Simulation summary

Ba₂CoNbO₆ in I4/mmm | r²SCAN+U | elastic constant (C11): 245 GPa | elastic constant (C12): 51.8 GPa | elastic constant (C13): 111 GPa | elastic constant (C33): 320 GPa | elastic constant (C44): 99.8 GPa | elastic constant (C66): 66.5 GPa